{"compound": "rhombohedral BaPt₂In", "space_group": "R3̄m", "method": "AM05", "density of states within about 0.2 eV of the Fermi level [states/eV per atom]": 0.423, "mean Fermi velocity [10⁵ m/s]": 5.546}
{"compound": "monoclinic Ir₃PtGe₄", "space_group": "Pm", "system": "V(Ir)× defect (site 1 of 3), pure-element reservoirs, 32-atom supercell", "method": "DFT (PBEsol)", "defect formation energy [eV]": 0.8}
{"compound": "monoclinic CuCd₂GaS₄", "space_group": "Cm", "method": "HSE03", "calculated smallest direct gap [eV]": 0.949}
{"compound": "monoclinic SnSi₃C", "space_group": "Cm", "system": "V(Sn)× defect (4-fold site), pure-element reservoirs, 30-atom supercell", "method": "hybrid DFT (HSE06)", "remark": "doubtful: it includes the strain energy of another functional's geometry", "defect formation energy [eV]": -0.1}
{"compound": "orthorhombic La₂Ir₂Cu(100)", "space_group": "Immm", "system": "d_slab = 4.3 Å", "method": "DFT (r2SCAN)", "surface energy [J/m²]": 1.0}
{"compound": "HfZrCN", "space_group": "P3m1", "system": "neutral C vacancy (site 2 of 3), 36-atom cell, from the pure elements", "method": "hybrid DFT (HSE06)", "remark": "doubtful: it includes the strain energy of another functional's geometry", "defect formation energy [eV]": 2.0}
{"compound": "chromium gallium carbide MAX phase", "space_group": "P6₃/mmc", "system": "Zr(Ga) defect, x_Zr = 25%", "method": "DFT-LDA", "density of states within about 0.4 eV of the Fermi level [states/eV per atom]": 0.886}
{"compound": "trigonal Nb₃VN₄(112̄0)", "space_group": "P3m1", "system": "d_slab = 4.7 Å", "method": "r2SCAN+SOC", "ionization potential [eV]": 3.5}
{"compound": "monoclinic LiScI₄", "space_group": "C2/m", "system": "two-dimensional crystal, 2 monolayers", "method": "r2SCAN+D3(BJ)", "calculated smallest direct gap [eV]": 1.875}
{"compound": "monoclinic Pt₅Cu(100)", "space_group": "C2/m", "system": "d_slab = 11.6 Å", "method": "DFT (r2SCAN)", "mean distance to the nearest neighbour [Å]": 2.673, "distance between the film's outermost nuclei [Å]": 9.562, "shortest distance between two atoms [Å]": 2.644}
{"compound": "tungstenite (tungsten disulfide)", "space_group": "P6₃/mmc", "observed": "band gap 1.4 eV (indirect, bulk)", "method": "HSE06+D3(BJ)", "calculated widest gap near the Fermi level [eV]": 1.312, "calculated gap between filled and empty levels [eV]": 1.312}
{"compound": "tetragonal TiAu₈", "space_group": "I4/mmm", "method": "hybrid DFT (HSE06)", "volume [Å³ per atom]": 17}
{"compound": "triclinic In₄Hf₃O₁₂", "space_group": "P1", "method": "hybrid DFT (HSE06)", "onset of strong absorption (10 per μm) [eV]": 5.367, "reflectance at 589 nm [%]": 11.32, "refractive index at 589 nm": 2.014, "extinction coefficient at 589 nm": 0.000, "refractive index at 193 nm": 2.527, "extinction coefficient at 193 nm": 0.486}
{"compound": "CdBr2", "space_group": "R-3m", "system": "sheet, 3 layers", "method": "HSE06+D3", "cleavage energy [J/m²]": 0.1}
{"compound": "trigonal HfMn₈Al₃", "space_group": "P3m1", "system": "V(Al)× defect (next to 4 Al and 12 Mn), 36-atom simulation cell", "method": "mBEEF", "density of states within about 0.4 eV of the Fermi level [states/eV per atom]": 1.133, "spin polarisation near the Fermi level [%]": -28.13, "net spin moment of the cell [μB]": 71.15, "largest spin moment on one atom [μB]": 3.383}
{"compound": "monoclinic Rb₂TcBr₂I₄(001)", "space_group": "C2/m", "system": "d_slab = 12.6 Å", "method": "DFT-LDA", "remark": "doubtful: it includes the strain energy of another functional's geometry", "surface energy [J/m²]": 0.1}
{"compound": "La₅RuTe₄", "system": "thin (001)-oriented layer, around 10 Å in thickness, indices relative to the ordered structure's axes", "method": "DFT (PBEsol)", "density of states within about 0.2 eV of the Fermi level [states/eV per atom]": 0.909}
{"compound": "AlB2-type chromium diboride(112̄0)", "system": "d_slab = 7.4 Å", "method": "r2SCAN+rVV10", "density of states within about 0.2 eV of the Fermi level [states/eV per atom]": 0.461, "spin polarisation near the Fermi level [%]": 41.79, "largest spin moment on one atom [μB]": 1.671}
{"compound": "rhombohedral ordered Cd₀.₄Zn₀.₆Se(112̄0)", "space_group": "R3m", "system": "d_slab = 8.2 Å", "method": "SOGGA", "electron affinity [eV]": 4.1}
{"compound": "orthorhombic RuAl₆", "space_group": "Cmcm", "system": "Cr(Ru) defect, 1 out of 4", "method": "MACE-MPA-0 (machine-learned potential)", "substitution energy [eV]": 1.7}
{"compound": "trigonal Ba₃HfSn₂O₉", "space_group": "P3̄m1", "system": "Bi(Sn) defect, x_Bi = 25%", "method": "WC", "remark": "doubtful", "net spin moment of the cell [μB]": 0.440, "largest spin moment on one atom [μB]": 0.057}
{"compound": "monoclinic Zr₂Ti₂C₃(001)", "space_group": "C2/m", "system": "d_slab = 10.5 Å", "method": "DFT (PBEsol)", "surface energy [J/m²]": 2.2}
{"compound": "tetragonal TiCu₂Ge", "space_group": "P4/mmm", "system": "V(Cu)× defect, 32-atom simulation cell", "method": "DFT (r2SCAN)", "density of states within about 0.4 eV of the Fermi level [states/eV per atom]": 0.553}
{"compound": "orthorhombic Ta₅Ru(010)", "space_group": "Cmmm", "system": "d_slab = 6.8 Å", "method": "DFT (r2SCAN)", "density of states within about 0.2 eV of the Fermi level [states/eV per atom]": 1.001}